First-principles data

YTaB4 (P6/mmm) / r2SCAN meta-GGA / mass density: 8.39 g/cc / decomposition energy ΔEd (compound minus competing phases): -50 meV/atom / atomisation energy per atom: 6.90 eV/atom / DOS at the Fermi level: 0.15 per eV per atom
Sr2Cu2ZnO2S2 (I4/mmm) / r²SCAN+rVV10 / mass density: 5.52 g/cc / decomposition energy ΔEd (compound minus competing phases): 60 meV/atom / atomisation energy per atom: 4.53 eV/atom
C14 zirconium dialuminide / revTPSS / mass density: 4.61 g/cc / DOS at the Fermi level: 0.35 per eV per atom; vs experimental value: density 4.56 g/cm³ (C14, MgZn2 type Laves phase, calculated from X-ray cell)
K2Mg2Si2O7 (P-31m) / r2SCAN meta-GGA / mass density: 3.34 g/cc / decomposition energy ΔEd (compound minus competing phases): 12 meV/atom / atomisation energy per atom: 5.45 eV/atom
Zr2Co2In (P4/mbm) / r2SCAN meta-GGA / mass density: 7.91 g/cc / decomposition energy ΔEd (compound minus competing phases): 1 meV/atom / atomisation energy per atom: 4.99 eV/atom / DOS at the Fermi level: 0.74 per eV per atom
cubic holmium(III) oxide / r²SCAN+rVV10 / mass density: 8.68 g/cc / decomposition energy ΔEd (compound minus competing phases): -548 meV/atom; vs experimental value: density 8.36 g/cm³ (cubic)
Rh2SnAs (P-6m2) / r2SCAN meta-GGA / mass density: 9.43 g/cc / decomposition energy ΔEd (compound minus competing phases): 139 meV/atom / atomisation energy per atom: 4.69 eV/atom / DOS at the Fermi level: 0.46 per eV per atom
Ba4Mg (C2/m) / r²SCAN+rVV10 / mass density: 3.30 g/cc / decomposition energy ΔEd (compound minus competing phases): 25 meV/atom / atomisation energy per atom: 2.15 eV/atom / DOS at the Fermi level: 0.81 per eV per atom
La3Ir3Si2 (Pnma) / r2SCAN meta-GGA / mass density: 10.05 g/cc / decomposition energy ΔEd (compound minus competing phases): 16 meV/atom / atomisation energy per atom: 6.32 eV/atom / DOS at the Fermi level: 0.64 per eV per atom
SrGaH5 (Pnma) / r2SCAN meta-GGA / mass density: 3.06 g/cc / decomposition energy ΔEd (compound minus competing phases): 24 meV/atom / atomisation energy per atom: 2.63 eV/atom
V3GeC (Cmcm) / r2SCAN meta-GGA / mass density: 6.63 g/cc / decomposition energy ΔEd (compound minus competing phases): -3 meV/atom / atomisation energy per atom: 5.64 eV/atom / DOS at the Fermi level: 0.55 per eV per atom
Pd2AgGa (P4/mmm) / r2SCAN meta-GGA / mass density: 10.66 g/cc / decomposition energy ΔEd (compound minus competing phases): 30 meV/atom / atomisation energy per atom: 3.93 eV/atom / DOS at the Fermi level: 0.28 per eV per atom
K2Sb3Te6 (C2/m) / r²SCAN+rVV10 / mass density: 4.97 g/cc / decomposition energy ΔEd (compound minus competing phases): 38 meV/atom / atomisation energy per atom: 2.73 eV/atom / DOS at the Fermi level: 0.45 per eV per atom
La3Ag2Zn2Si4 (Immm) / r2SCAN meta-GGA / mass density: 6.23 g/cc / decomposition energy ΔEd (compound minus competing phases): 19 meV/atom / atomisation energy per atom: 4.17 eV/atom / DOS at the Fermi level: 0.48 per eV per atom
TmMgSn (I4/mmm) / r2SCAN meta-GGA / mass density: 7.00 g/cc / decomposition energy ΔEd (compound minus competing phases): -62 meV/atom / DOS at the Fermi level: 0.30 per eV per atom
ZnIn2SnO6 (R3) / r2SCAN meta-GGA / mass density: 7.02 g/cc / decomposition energy ΔEd (compound minus competing phases): 40 meV/atom / atomisation energy per atom: 4.40 eV/atom